Calculated properties

- Sm₉Ga₄ (space group I4/m, no. 87): r2SCAN (remark: 4f moments left out) net magnetic moment 0.00 μB/atom
- La₂Rh (space group Pnma, no. 62): r2SCAN net magnetic moment 0.00 μB/atom
- Ga₂GeO₄F₂ (space group Pnma, no. 62): HSE06 net magnetic moment 0.00 μB/atom
- CoZnGa₂ (space group P4₂/mnm, no. 136): r2SCAN net magnetic moment 0.00 μB/atom
- Hf2SiSe2 (space group R-3m): r²SCAN+rVV10 net magnetic moment 0.00 μB/atom
- Mg₂Al₂Se₄S (space group P3̄m1, no. 164): vdW-DF3-opt2 net magnetic moment 0.00 μB/atom
- NaBa₃O (space group Amm2, no. 38): r2SCAN (remark: the magnetic order is undecided) net magnetic moment 0.13 μB/atom
- NiIr₃ (space group I4/mmm, no. 139): r2SCAN net magnetic moment 0.32 μB/atom
- Mg4Nb2O9 (space group P-3c1): HSE06 net magnetic moment 0.00 μB/atom
- CrSnSbO₆ (space group P4₂nm, no. 102): r²SCAN+U net magnetic moment 0.00 μB/atom
- Mg₅NiPt₆ (space group Immm, no. 71): r2SCAN (remark: the magnetic order is undecided) net magnetic moment 0.00 μB/atom
- Cu3ZnW4O16 (space group P1): r²SCAN+U net magnetic moment 0.00 μB/atom